formula; system; theory; remark; result
near-interface oxygen vacancy in a-Al2O3/a-InGa3Zn2O8; a-Al2O3 side, 1.2 Å from interface 1, local coordination 2 Al + 1 Ga; HSE; "one site in one model; one charge is only metastable; a nearby site is lower; a lower state of another sort isn't counted; includes a wider rearrangement of the stack; not converged with the cell's size; a lower structure may be missing; this method missed its lab check"; "(+2/+1) charge transition level above the VBM of amorphous InGa3Zn2O8 3.53 eV; thermodynamic transition level (+2/+1), energy below the conduction band minimum of amorphous InGa3Zn2O8 -0.67 eV; (+2/+1) charge transition level above the VBM of amorphous Al2O3 3.25 eV; thermodynamic transition level (+2/+1), energy below the conduction band minimum of amorphous Al2O3 2.19 eV; (+2/0) charge transition level above the VBM of amorphous InGa3Zn2O8 3.11 eV; thermodynamic transition level (+2/0), energy below the conduction band minimum of amorphous InGa3Zn2O8 -0.25 eV"
H_i point defect near the interface of a-HfO2 on a-InGa3Zn2O8; 1.2 Å from interface 2 in a-InGa3Zn2O8, bonded to 1 O for q = +1 and to 2 Zn for q = -1; r²SCAN; "one site in one model; one charge is only metastable; the glass itself may hold the carrier; not converged with the cell's size; the same calculation in HSE06 missed its lab check"; (+1/-1) charge transition level above the VBM of amorphous InGa3Zn2O8 2.53 eV